Simulation summary

[r²SCAN] monoclinic HfO₂ (P21/c) with uncompensated O vacancies on 3.12% of O sites, lattice-matched to the (111) plane of the polar phase at -2% biaxial strain, in its own lowest-energy orientation, Hf₃₂O₆₂ supercell (remark: not checked against measurements; the monoclinic phase is strongly distorted): shortest edge of the pseudocubic cell = 5.031 Å, middle edge of the pseudocubic cell = 5.151 Å, longest edge of the pseudocubic cell = 5.339 Å
[r²SCAN+rVV10] tetragonal (P42/nmc) HfO2 with Si on 3.12% of the cation sites and uncompensated vacancies on 1.56% of the O sites, stress-free, one quasi-random Hf31SiO63 cell (remark: not checked against measurements): shortest edge of the pseudocubic cell = 5.039 Å, middle edge of the pseudocubic cell = 5.040 Å, longest edge of the pseudocubic cell = 5.169 Å